Computed values

Calculations on ZrNbTi₂O₈ (C222) (under biaxial strain of +1.6% in the (010) plane) with PBE (remark: doubtful) yield a spin polarization near the Fermi level of 26.27 % and a largest local magnetic moment (spin contribution) of 0.152 μB.